Computed values

AlBN2 (space group R3m, No. 160) (+1.5% [0001] uniaxial strain) was studied in PET-OMat-S (machine-learned potential), where its energy relative to the unstrained cell equals 3.714 meV/atom and its uniaxial stress, positive in tension equals 9.600 GPa.